amorphous InGaZnO4 of low density (4.75 g/cm³), O atom (bonded to 2 In and 2 Zn at 1.97 to 2.23 Å), defect-free, quenched sample 2 / r2SCAN with semicore states (remark: such values missed their lab check; a learned potential made the glass) / ¹⁷O quadrupolar coupling constant C_Q: 4.31 MHz